DFT results

[r2SCAN+rVV10] H:Si(111) surface, reaction BCl3(g) + H* → BCl2* + HCl(g) (exchange with a surface group; the two bonds swap partners) at a surface Si atom, slab area 1.15 nm² per cell: saddle-point distance R(B···Si) of the bond formed in the reaction = 2.19 Å, saddle-point distance R(Cl···H) of the bond formed in the reaction = 1.60 Å, TS bond length of the scissile Si-H bond = 1.88 Å, TS bond length of the scissile B-Cl bond = 2.33 Å, imaginary wavenumber of the transition state (lower limit) = 694 cm^-1
[r2SCAN] O vacancy in a sandwich of amorphous HfO2 between TiN(001) electrodes, distance to the outermost electrode plane 4.3 Å, interface 2, in am-HfO2, coordination 3 Hf, sheet density 8.6×10¹³ cm⁻² (remark: one site in one model; only its sign was checked against measurements): Δφ_bn (positive if EWF rises) = -0.02 eV
[LDA] wz-GaN with a cation-site Yb concentration of 8.33%, single-domain, fully relaxed Ga44Yb4N48 supercell, one special quasi-random structure (remark: not checked against measurements): piezoelectric constant e33 = 1.10 C/m², piezoelectric constant e31 = -0.52 C/m², piezoelectric constant e15 = -0.31 C/m², e31,f = -0.88 C/m²
[r2SCAN+rVV10//rev-vdW-DF2] reaction 1/3 Ru(s) + RuH2(PF3)4(g) → 2/3 Ru2P(s) + 10/3 PF3(g) + 2 HF(g) (remark: this method missed its lab check, putting depositions too far uphill): ZPE-uncorrected reaction energy (electronic energies only) = 3.14 eV, free energy change of the reaction at 200 °C, 1 bar of each gas = -0.15 eV, free energy change of the reaction at 300 °C, 1 bar of each gas = -0.80 eV, free energy change of the reaction at 400 °C, 1 bar of each gas = -1.44 eV
[ωB97M-V/C-PCM//B3LYP-D4] Ge-O bond breaking by H2O in the water-solvated GeCl2(OH)-OGeH3 cluster model of GeO2, associative mechanism, in pure water, 3 extra water molecules treated explicitly (remark: this method missed its lab check; in ωB97M-V/SMD it lies below a neighboring minimum, so is no barrier from that side): ΔG(TS3, H transfer) vs. separated reactants at 25 °C = 20.7 kJ mol⁻¹
[RPBE//rev-vdW-DF2] Mo–H bond scission of MoH* to Mo* + H* over the Si termination of tetragonal MoSi2(112) (remark: this method puts whole depositions too far uphill): surface reaction energy ΔE, each adsorbate in its own cell = -0.16 eV
[r2SCAN] amorphous oxide with a metal composition of In:Ga:Zn = 2:1:2, O atom (bonded to 2 In, 1 Ga and 1 Zn; 3.77 Å from the defect) at interstitial H (charge +1; as a hydroxyl; nearest metals Ga at 2.3 Å, Ga at 2.3 Å, Zn at 2.7 Å, In at 2.8 Å and Zn at 3.0 Å) (remark: such values missed their lab check; a learned potential made the glass; the sign means little, as η is near 1): ¹⁷O quadrupole coupling C_Q (eQV_zz/h) = -2.29 MHz, η_Q = 0.99
[r2SCAN with semicore states] a-InGaZnO4 (cooling rate 3 K/ps), In atom (bonded to 5 O at 2.08 to 2.21 Å), quenched structure 7, no defects (remark: such values missed their lab check, which had only other elements; a learned potential made the glass): nuclear quadrupole interaction constant C_Q(¹¹⁵In) = -151 MHz